Calculated properties

DD-RSH-CAM run on 2H-WSe2 [P63/mmc], interstitial argon (Ar_i) (remark: a lower state may be missing; this method missed its lab check) finished: only stable charge = 0.00 e
r2SCAN-D4/SMD//B3LYP-D4 with no outer waters run on the aqueous conversion of [Zn(H2PO2)(H2O)5]⁺ (octahedral, singlet, ligand bound by 1 O) to [Zn(H2PO2)(H2O)4]⁺ (trigonal bipyramidal, singlet, ligand bound by 1 O), balanced by liquid water; ligand, in any protonation state: hypophosphite (remark: not checked against measurements) finished: standard Gibbs energy change at 25 °C = 11.8 kJ/mol
scalar-relativistic ωB97M-V run on two-atom system of uncharged P and Ba in free space, lowest state found, E(AB) − E(A) − E(B) (remark: not checked against measurements) finished: interaction energy (0.25 Å apart) = 8705.2 eV, interaction energy (0.3 Å apart) = 5790.4 eV, interaction energy (0.35 Å apart) = 3921.2 eV, interaction energy (0.4 Å apart) = 2744.0 eV, interaction energy (0.45 Å apart) = 1991.5 eV, interaction energy (0.5 Å apart) = 1492.4 eV
r2SCAN+rVV10 run on Si(100)-(2×1), with one Cl on each dimer atom, etch step (*Si)2(*SiCl)Si• + FNO(g) → (*Si)2(*SiCl)SiF + NO(g) (the dangling bond taking F from FNO), 1.18 nm² cell (remark: not checked against measurements) finished: reaction energy (from the separated reactants to the separated products) = -2.83 eV, reaction energy (from the separated reactants to the adsorbed products, before desorption) = -2.94 eV, desorption energy of the gaseous product = 0.11 eV